Computed values

Calculations on tetragonal ZrO2:Sn (P42/nmc, Sn at 6.25% of cations) (zero stress, one Zr30Sn2O64 special quasirandom structure (SQS)) with r2SCAN+rVV10 yield a volume per cation site of 33.70 Å³.
With LAK on r2SCAN geometries, we obtain for the F-43m SiGe host with aluminum incorporated at 0.926% of the silicon lattice positions (2.2×10²⁰ cm⁻³) (ordered alloy, periodically repeated neutral dopants, lattice constants fixed at the undoped r2SCAN values, no SOC) (remark: not checked against measurements) a calculated band gap of the undoped host of 1.112 eV.
With DFT-r2SCAN, we obtain for P-doped Ge (Fd-3m, 3.4×10²⁰ cm⁻³, 0.781 at.% substitutional P) (neutral dopants in a periodic supercell, undoped r2SCAN lattice parameters, without SOC, CBM taken at L) (remark: not checked against measurements) a shift on doping of the lowest level into which the conduction band edge splits of -0.247 eV, a spectral weight of the lowest level into which the conduction band edge splits of 10 %, a shift on doping of the second-lowest level into which the conduction band edge splits of -0.036 eV and a spectral weight of the second-lowest level into which the conduction band edge splits of 85 %.
Calculations on the reaction Si2H6(g) + H* → SiH3* + SiH4(g) (exchange with a surface group; the molecule's Si atom gives one of its own H atoms to the leaving group, and takes the surface's) at a surface Si atom on H-covered Si(001)-2×1, with one Ge atom just under the site (2.36 nm² cell) with transition-state theory on ωB97M-V//r2SCAN+rVV10 (remark: not checked against measurements) yield a log10 of the rate constant of crossing the barrier in s⁻¹ (from the adsorbed state, 800 °C) of 3.8 and a log10 of the rate constant of crossing the barrier in s⁻¹ (from the adsorbed state, 1000 °C) of 5.2.